Q: What does HSE06 hybrid DFT give for the tetragonal scheelite LuNbO4 (0 0 1) surface (slab thickness = 10.7 Å)?
A: The ionization potential (IP) is 8.4 eV.

Q: What does DFT-LDA give for a neutral Pd-on-Al antisite in Pd5Al2 (P-1) (28-atom cell, Al-rich) (remark: doubtful: it includes the strain energy of another functional's geometry)?
A: The formation energy E_f is 3.0 eV.